Simulation summary

RuRb2ClBr5 in #107
functional: mBEEF
remark: doubtful: the cell isn't fully relaxed
net magnetic moment: 0.22 μB per atom